Calculated properties

formula, space group, case, method, remark, result
NbxGd1−xB2 (x = 0.5), P6/mmm, chemically disordered alloy, r2SCAN, -, average volume per atom 11 Å3/atom
baddeleyite-type HfO2, -, interstitial Li adjacent to a substitutional Zr impurity at the Hf site (Li_i–Zr_Hf), PBE0, some electrons of Zr_Hf–Li_i(0) may be the host's own; some electrons of Zr_Hf–Li_i(-1) may be the host's own, transition level ε(0/-1) measured from the VBM 5.77 eV
Aurivillius-phase SrBi2Ta2O9, Cmc21, "substitutional F impurity at the O site (FO), Wyck. 4a, frac. coords. 0 0.21 0.48", r²SCAN with HSE06 band edges, -, transition level ε(+1/0) measured from the VBM 3.75 eV; transition level ε(+1/0) measured down from the CBM 0.00 eV
B-Ta2O5, C2/c, "Y on Ta's site, in the growth that favours it most", r²SCAN with HSE06 band edges, further charges may be stable, "defect formation energy ΔHD,q (q = 0, EF = EV) 4.76 eV; defect formation energy ΔHD,q (q = -1, EF = EV) 5.61 eV; defect formation energy ΔHD,q (q = -2, EF = EV) 6.80 eV"
LaCuSe2, P21/c, "La vacancy (VLa), at the chemical potential limit most favorable to the defect", r²SCAN with HSE06 band edges, -, energy of defect formation with the Fermi level at the gap centre 1.03 eV
Ba3Sc2O6, I4/mmm, "(103) surface, ending in Ba over 2 O, from the bulk band edges", r2SCAN, -, EA 0.8 eV
La3Mo4O16F, P-1, self-trapped hole, r2SCAN, -, energy gain of the trapped state over the delocalized state 1.06 eV; Et − Ev 2.62 eV; lattice distortion energy 1.56 eV
IrSbAs, P21/c, self-localized hole, r2SCAN, no self-trapped carrier was found, energy gain of the trapped state over the delocalized state 0.00 eV